First-principles data

formula & method & thermodynamically stable charge state with the Fermi level at mid-gap [e] & maximum stable charge state [e] & q$_{min}$ (stable charge states) [e] \\
\hline
CH$_2$ on the nitrogen site in freestanding monolayer h-BN & HSE06 & -1 & 1 & -1 \\
Mg_S point defect in suspended monolayer 2H-MoS$_2$ & HSE06 & 0.00 & 1 & -1 \\